DFT results

When C5H6Br2N2O2 (Pnma) is calculated with r2SCAN+rVV10, the calculated least direct gap is 3.12 eV.
We ran r2SCAN+rVV10 on K3NaSe4 (Immm) and found that its calculated least direct gap is 1.06 eV.
We ran HSE06 on BaInSiH (P3m1) and found that its calculated least direct gap is 1.40 eV and its calculated band gap with spin-orbit coupling is 0.91 eV.
We ran HSE06 on TlPrTe2 (R-3m) (remark: 4f levels left out) and found that its calculated least direct gap is 1.81 eV, its calculated band gap with spin-orbit coupling is 0.84 eV and its calculated least direct gap with spin-orbit coupling is 1.64 eV.
When RbAgS (P63/mmc) is calculated with HSE06, the calculated least direct gap is 1.43 eV and the calculated band gap with spin-orbit coupling is 1.37 eV.
When SrCaAg2F6 (P21/c) is calculated with HSE06, the calculated least direct gap is 4.25 eV and the calculated band gap with spin-orbit coupling is 4.09 eV.
We ran HSE06 on Ba2CoTaO6 (Immm) and found that its calculated least direct gap is 2.45 eV and its calculated band gap with spin-orbit coupling is 2.40 eV.
We ran HSE06 on NaLiHg2F6 (R-3) and found that its calculated least direct gap is 3.96 eV, its calculated band gap with spin-orbit coupling is 3.77 eV and its calculated least direct gap with spin-orbit coupling is 3.77 eV.
When Cd2P6O17 (P21/c) is calculated with HSE06, the calculated least direct gap is 6.63 eV and the calculated band gap with spin-orbit coupling is 6.44 eV.
We ran HSE06 on Rb3HoSb2Te6 (C2/m) (remark: 4f levels left out) and found that its calculated least direct gap is 1.96 eV, its calculated band gap with spin-orbit coupling is 1.71 eV and its calculated least direct gap with spin-orbit coupling is 1.84 eV.
When Ag2HgGeSe3S (Cm) is calculated with HSE06, the calculated least direct gap is 0.83 eV, the calculated band gap with spin-orbit coupling is 0.80 eV and the calculated least direct gap with spin-orbit coupling is 0.80 eV.
We ran HSE06 on C11H16BNO4 (P21) and found that its calculated least direct gap is 5.36 eV and its calculated band gap with spin-orbit coupling is 5.16 eV.
When RbAgCO3 (Ibca) is calculated with HSE06, the calculated least direct gap is 3.87 eV and the calculated band gap with spin-orbit coupling is 3.86 eV.
We ran HSE06 on Rb4Be3O5 (C2/c) and found that its calculated least direct gap is 4.60 eV and its calculated band gap with spin-orbit coupling is 4.59 eV.
We ran HSE06 on WO(AsO4) (C2/c) and found that its calculated least direct gap is 1.12 eV.
When BaAt2·2H2O (C2/c) is calculated with HSE06, the calculated least direct gap is 3.58 eV, the calculated band gap with spin-orbit coupling is 2.74 eV and the calculated least direct gap with spin-orbit coupling is 2.77 eV.
When KCdSbBr6 (P312) is calculated with HSE06, the calculated least direct gap is 3.65 eV, the calculated band gap with spin-orbit coupling is 3.35 eV and the calculated least direct gap with spin-orbit coupling is 3.35 eV.
When PaVCl6 (C2/m) is calculated with HSE06, the calculated least direct gap is 3.22 eV.
When LiMgInMo3O12 (P-1) is calculated with HSE06, the calculated least direct gap is 4.78 eV and the calculated band gap with spin-orbit coupling is 4.78 eV.
We ran HSE06 on Rb2Er2TeS6 (C2/m) (remark: 4f levels left out) and found that its calculated least direct gap is 3.15 eV.
We ran HSE06 on RbKTeSe4 (Cm) and found that its calculated least direct gap is 1.72 eV, its calculated band gap with spin-orbit coupling is 1.53 eV and its calculated least direct gap with spin-orbit coupling is 1.69 eV.
We ran r²SCAN on scandium sesquiselenide (Sc2Se3) (P-31c) and found that its calculated least direct gap is 1.49 eV. Experimentally, Sc2Se3 (Fddd) has a band gap of 2.13 eV.
When AlSBr (C2/m) is calculated with HSE06, the calculated least direct gap is 4.29 eV and the calculated band gap with spin-orbit coupling is 4.21 eV.
We ran HSE06 on CdNpI6 (P-31m) and found that its calculated least direct gap is 1.97 eV.